Calculated properties

## Sn5SSe3Te [R3m], at 3 GPa
PBEsol results
average volume per atom: 25 Å^3/atom